Calculated properties

* β-Ga2O3, Cl_O-Mg_Ga, charge 0, Ga position with CN 6 and d(Ga–O) = 1.94–2.07 Å, plus O position with CN 3 and d(O–Ga) = 1.84–1.94 Å: DFT-r2SCAN (remark: such values missed their lab check) initial-state O 1s core-level shift (ΔBE) from pristine bulk for one atom in the shell 3.2 Å from the defect center, ranked 2nd of the shell's 3 site classes by decreasing value -0.08 eV, initial-state O 1s core-level binding-energy shift relative to the perfect crystal (single atom 3.2 Å from the defect center, highest value among 3 inequivalent sites at that distance) 0.01 eV, initial-state O 1s core-level binding energy shift relative to pristine bulk for an atom 3.9 Å from the defect center (3rd highest value among 3 inequivalent site types at that distance) -0.06 eV, initial-state O 1s core-level shift (ΔBE) from pristine bulk for one atom in the shell 3.9 Å from the defect center, ranked 2nd of the shell's 3 site classes by decreasing value 0.23 eV, initial-state O 1s core-level binding-energy shift relative to the perfect crystal (single atom 3.9 Å from the defect center, highest value among 3 inequivalent sites at that distance) 0.30 eV
* diamond-cubic Ge (Fd-3m, #227), N_Ge-V_Ge, at the measured lattice, charge -2, spin 1/2, about Cs symmetry, nucleus: Ge with 4 Ge at 2.46 to 2.53 Å, 2.53 Å from the atom with the most spin, mean of 2 alike: DFT-HSE06 (remark: probably depends on the cell's size; sensitive to the k-mesh) Voronoi spin population of the atom 0.073 electrons, integrated s spin density inside the atomic PAW sphere 0.009 electrons, integrated p spin density inside the atomic PAW sphere 0.033 electrons, d-orbital spin population in the atom's PAW sphere 0.002 electrons
* the reaction Ti(N(CH3)2)3(Cp)* → Ti(N(CH3)2)2(Cp)* + N(CH3)2* on Si-terminated C54-TiSi2(111) precovered with 8.8 Cl per nm², 1.82 nm² cell: r2SCAN+rVV10//rev-vdW-DF2 (remark: the same calculation in rev-vdW-DF2 missed its lab check on clean surfaces' barriers; the surface itself rearranges; counts from the reactant's rearranged layer; the top may be too high, as its layer is in a higher form than the reactant's; may include a further rebuilding of the surface; any barrier to entering the layer is left out) Ea,app (from the gas-phase reactant) 0.07 eV
* hydroxylated monoclinic HfO2 (001) slab, 7.6 bridging OH per nm², etch step *Hf + *OH + HF(g) + HF(g) → *Hf-F + HF(g) + H2O(g) (HF turning OH into H2O, with a second HF as the proton's relay), in-plane supercell area: 1.06 nm2: rev-vdW-DF2//r2SCAN+rVV10 (remark: not checked against measurements) E_coads of both molecules before reaction (negative if bound) -1.21 eV, reaction energy from the separated reactants to the separated products 0.11 eV, reaction energy from the separated reactants to the separated products, at the best site found -0.43 eV, energy change from the separated reactants to the products as adsorbed, desorption not included -1.63 eV